DFT results

Formula & Symmetry & Case & Theory & Result \\
\hline
alpha-P3N5 & C2/c & Se substituting for N (site 2 of 3), 1 in 20 & r2SCAN meta-GGA & cell spin magnetic moment 1 μ_B; largest on-site spin moment 0.095 μ_B \\
ordered NbW0.5Mo1.5(010) surface & Cmmm & t_film = 6.7 Å & r2SCAN meta-GGA & ⟨dNN⟩ 2.713 Å; vertical distance between the film's topmost and bottommost nuclei 4.556 Å; smallest interatomic separation 2.657 Å \\